bare (101)-oriented anatase TiO2 substrate, ordered monolayer of the carboxylic acid C12H24O3 (R-COOH → RCOO* + H*, R = 11-hydroxyundecyl, H* on a surface anion), coverage 2.58 molecules nm⁻², 1 per surface cell by rev-vdW-DF2 (remark: not checked against measurements) → reaction energy per molecule relative to the uncoated surface and gas-phase molecules (negative = favorable) -2.19 eV, SAM formation energy per area vs the unfunctionalized surface and gas-phase precursor (favorable when negative) -5.7 eV/nm²